Crystal; Case; Method; Remark; Result
TiN (100), bare; "WOCl4 adsorbed on a full inhibitor layer of aniline (bound by aniline → C6H6N* + ½ H2; 4.5 per nm²), less one molecule per cell,, 1.78 nm² cell"; r2SCAN+rVV10; -; "nearest-neighbor distance from the molecule's Cl to surface Ti 2.40 Å; nearest-neighbor distance from the molecule's W to surface N 2.11 Å; nearest-neighbor distance from the molecule's O to surface Ti 1.99 Å; precursor W height relative to the top of the undisturbed layer (highest heavy atom) -3.6 Å; q_Bader of the adsorbed molecule -1.33 e"
amorphous TiO2 film surface with an areal OH density of 4.1/nm²; "TiCl4 adsorbed on a full inhibitor layer of acetylacetone (enol) (bound by Hacac + OH* → C5H7O2* + H2O; 2.0 per nm²), less one molecule per cell,, 1.46 nm² cell"; r2SCAN+rVV10; "a better pose may have been missed; one patch of a glass that a learned potential made"; "nearest-neighbor distance from the molecule's Cl to surface Ti 2.65 Å; nearest-neighbor distance from the molecule's Ti to surface O 1.94 Å; precursor Ti height relative to the top of the undisturbed layer (highest heavy atom) -2.7 Å; q_Bader of the adsorbed molecule -0.18 e"